Simulation summary

Q: What does DFT-PBEsol give for IrCo2 in P-3m1 (ε_biax = +2.4% in the (0001) plane)?
A: The ε⊥ (normal to the (0001) plane) is -1.199 %.

Task: estimate the LAK result for FeCu2Ga in Fm-3m (under an applied pressure of 6 GPa).
Answer: average DOS within approximately ±0.2 eV of the Fermi level 0.583 states/eV per atom, average electron speed at the Fermi level 4.561 10⁵ m/s, degree of spin polarisation around EF -60.37 % and maximum atom-resolved spin moment 3.207 Bohr magnetons